cubic Al4N3P in #215 by DFT-PBEsol -> empirically predicted hardness HV 12.44 GPa, longitudinal wave speed cL in a polycrystal 9.436 km s⁻¹, S-wave velocity of the polycrystalline material 5.263 km s⁻¹, θD from the mean sound velocity 749.2 K
orthorhombic InGa2BP3Sb in #38 by DFT-PBEsol -> empirically predicted hardness HV 7.289 GPa, longitudinal wave speed cL in a polycrystal 5.485 km s⁻¹, S-wave velocity of the polycrystalline material 3.174 km s⁻¹, θD from the mean sound velocity 381.5 K